First-principles data

1. VReS4 (vanadium rhenium sulfide) [#187]: r²SCAN density of states N(E) averaged over approximately EF ± 0.2 eV 0.867 states/eV per atom
2. LaAlPAs [#156], on the lattice of InAlPAs: GGA-PBE (remark: doubtful) density of states N(E) averaged over approximately EF ± 0.2 eV 0.122 states/eV per atom
3. full-Heusler VCo2Sn: revPBE density of states N(E) averaged over approximately EF ± 0.2 eV 0.966 states/eV per atom, mean magnitude of the group velocity on the Fermi surface 1.587 10⁵ m/s, spin polarisation of the electronic states near the Fermi level 83.84 %, largest local spin magnetic moment μ_spin 1.099 μ_B
4. intermetallic Ta2WMo2 [#12], +1.5% biaxial strain in the (001) plane: r²SCAN density of states N(E) averaged over approximately EF ± 0.2 eV 0.478 states/eV per atom
5. B1 VC: WC density of states N(E) averaged over approximately EF ± 0.2 eV 0.548 states/eV per atom, mean magnitude of the group velocity on the Fermi surface 4.784 10⁵ m/s, G_VRH 226.2 GPa, isotropic Young's modulus in the Voigt–Reuss–Hill (VRH) scheme 551.2 GPa, elastic tensor component C11 696.5 GPa, elastic tensor component C12 141.2 GPa [measured: shear modulus 157 GPa (298 K), Young's modulus 422 GPa]
6. B2 IrAl, -2% uniaxial strain along [111]: LDA (remark: doubtful) density of states N(E) averaged over approximately EF ± 0.2 eV 0.245 states/eV per atom
7. AuCu2SbO4 [#10]: LDA density of states N(E) averaged over approximately EF ± 0.2 eV 0.504 states/eV per atom
8. rocksalt ZrN, +1.5% biaxial strain in the (110) plane: GGA-PBEsol density of states N(E) averaged over approximately EF ± 0.2 eV 0.333 states/eV per atom, mean magnitude of the group velocity on the Fermi surface 10.02 10⁵ m/s, strain-induced change in total energy 8.526 meV atom⁻¹, mean biaxial stress (tension positive) 7.418 GPa
9. hcp Sn [#194]: SCAN density of states N(E) averaged over approximately EF ± 0.2 eV 0.490 states/eV per atom
10. intermetallic PtPd [#141], +2.4% shear strain between [001] and [110]: GGA-PBE density of states N(E) averaged over approximately EF ± 0.2 eV 1.988 states/eV per atom, mean magnitude of the group velocity on the Fermi surface 2.631 10⁵ m/s, strain-induced change in total energy 1.869 meV atom⁻¹, tangential stress 1.725 GPa
11. SnHgSTe [#25], on the lattice of PbHgSTe: r²SCAN density of states N(E) averaged over approximately EF ± 0.2 eV 0.123 states/eV per atom
12. CaIn2SiGe [#107]: GGA-PBEsol density of states N(E) averaged over approximately EF ± 0.2 eV 0.417 states/eV per atom